Simulation summary

With rVV10, we obtain for a 2D form of orthorhombic PdS2 (1 layer) a mean nearest-neighbour (NN) spacing of 2.204 Å, an out-of-plane distance between the outermost atoms of 1.312 Å, a unit cell dimension a of 5.507 Å and a b-axis lattice constant of 5.615 Å.